First-principles data

Calculations on Zn16Si16CSb31 (C2) with HSEsol yield a magnetic moment per atom of 0.0 μB/atom.

Calculations on CaTi2Rh3 (P4/mmm, no. 123) with DFT (r2SCAN) yield a mean atomic volume of 17 Å3/atom.

Calculations on Zn8GeSi7Sb16 (I-4) with HSEsol yield a calculated energy band gap of 0.9 eV.

Calculations on the (210) surface of HgSn3SbAs (P21/m) with RPBE yield a work function φ of 3.9 eV.

With r²SCAN+U, we obtain for the (110) face of LiFeTiO4 (Imma, no. 74) an E_ads(H) on an anion of -1.07 eV.

With r²SCAN+rVV10, we obtain for Ag2ZnSiTeS3 (P1, no. 1) a magnetic moment per atom of 0.0 μB/atom.

With r²SCAN+rVV10, we obtain for tetradymite-type Bi2Te2Se (R-3m, no. 166) a calculated difference between the minimum direct gap and the fundamental band gap of the freestanding monolayer of 0.31 eV, a monolayer ionization potential of 5.65 eV, a vacuum level difference across the freestanding monolayer of 0.00 eV, a calculated E_g(monolayer) − E_g(bulk) of 0.62 eV and a 2D magnetization M_2D of a freestanding layer of 0 μB per nm².

With r²SCAN+rVV10, we obtain for Tl3GeTe3 (P-1, no. 2) a mean atomic volume of 34 Å3/atom.

With DFT (r2SCAN), we obtain for SrPd2Al (Pmmn, no. 59) a ΔH_f of -0.8 eV per atom.

Calculations on a Sb_{Mg} center in α-magnesium nitride with the study of a defect in HSE06 (with r²SCAN's lattice and size correction) yield a HSE06 energy separation between the deepest defect level and the nearest band edge of 1.27 eV.

With the study of adsorption in HSE06 (starting from r²SCAN's structures), we obtain for the (103) face of ZrNb2C2 (Immm, no. 71) an E_ads(O) from HSE06 of -2.53 eV.

Calculations on the (312) face of V6MnGa (Pm-3, no. 200) with DFT (r2SCAN) yield a surface energy of 2.7 J/m².